Calculated properties

| crystal | symmetry | case | functional | result |
|---|---|---|---|---|
| tetragonal YNi₂Ge₂ | No. 139 | - | DFT-PBEsol | resistivity times mean free path, ρλ (along c) 9.164 10⁻¹⁶ Ω m² |
| FeS | - | atomically thin sheet, +1.5% uniaxial strain in its plane, at right angles to a shortest lattice vector | DFT-PBEsol | work function 4.88 eV |
| B3P2As | I-4m2 | +1% uniaxial strain along [100] | MACE-MPA-0+D3(BJ) (machine-learned potential) | lowest optical phonon at the zone centre (negative if imaginary) 191.9 cm⁻¹ |
| orthorhombic CoNi₃Si₈ | No. 47 | at 5 GPa | GFN1-xTB (tight binding) | volume 13.9 Å³ per atom |
| La-123 (Ba₂LaCu₃O₇) | - | at 7.5 GPa | vdW-DF2 | density of states within about 0.4 eV of the Fermi level 0.315 states/eV per atom |
| rhombohedral Ag₂ReMoO₆ | No. 148 | - | DFT-PBE | density 8.293 g/cm³; mean distance to the nearest neighbour 2.078 Å; lattice constant a 5.510 Å; lattice constant c 13.57 Å; mean distance from the Ag site to its 3 nearest neighbours 2.599 Å |
| PdSc2SnO6 | P-6m2 | on the lattice of NiSc2SnO6 | DFT-PBEsol | calculated band gap 0.00 eV |
| CdZn4SSe4 | R3m | -1.5% uniaxial strain along [0001] | Stillinger-Weber (force field) | energy relative to the unstrained cell 1.505 meV/atom; uniaxial stress, positive in tension -1.365 GPa |